Computed values

RuTaGe in P-6m2, No. 187; DFT (PBEsol); bulk modulus 240 GPa
Ge9C in Cm, No. 8; DFT (PBEsol); bulk modulus 78 GPa
GaInTeS in Pm, No. 6; rev-vdW-DF2; bulk modulus 26 GPa
SnGa2ZnSr in Imm2, No. 44; PET-OMat-S (machine-learned potential); bulk modulus 43 GPa
PdAu4 in I4/m; PET-OMAD-S (machine-learned potential); bulk modulus 172 GPa
CoMg2Li9O3 in P-3m1, No. 164; PET-OMat-S (machine-learned potential); bulk modulus 39 GPa
NaMg2AlSeS3 in Cm; PET-MAD-S 1.6 (machine-learned potential); bulk modulus 48 GPa
Cr2MoW3 in P4/mmm, No. 123; DFT (PBEsol); bulk modulus 300 GPa
GaZn2AuCa in Fmm2, No. 42; PET-MAD-S 1.6 (machine-learned potential); bulk modulus 72 GPa
Na2Li3SbO5 in Cm; MACE-MPA-0 (machine-learned potential); bulk modulus 66 GPa
In3AgIr2Y3 in P-62m, No. 189; DFT (PBEsol); bulk modulus 108 GPa
Pd3Sc2Mg in P4/mmm, No. 123; DFT (PBEsol); bulk modulus 115 GPa
MgGeN2 in P21/c; DFT (PBEsol); bulk modulus 141 GPa
Mg2Rb4IClBr6 in C2/m, No. 12; PET-OMAD-S (machine-learned potential); bulk modulus 17 GPa
RhNbBaAs2 in I-4m2, No. 119; MACE-MPA-0 (machine-learned potential); bulk modulus 80 GPa
Ca4MgCdP2As2 in Cm; r2SCAN meta-GGA; bulk modulus 51 GPa
SrCaRhAgN in Pmmm; HSE06 hybrid DFT; bulk modulus 71 GPa
TiNbAl6 in C2/m; PET-OMat-S (machine-learned potential); bulk modulus 115 GPa
HgCd4Te5 in I-4m2, No. 119; DFT (PBEsol); bulk modulus 41 GPa
RuCaP in P4/nmm, No. 129; DFT (PBEsol); bulk modulus 59 GPa
Zn2CaRb2Se3S in Cm, No. 8; HSE06 hybrid DFT; bulk modulus 26 GPa
AlHg2CuS4 in I-4, No. 82; r2SCAN meta-GGA; bulk modulus 71 GPa
Ag5Au7 in C2/m, No. 12; DFT (PBEsol); bulk modulus 151 GPa
CuMn2As2O8 in P-1, No. 2; DFT (PBEsol); bulk modulus 73 GPa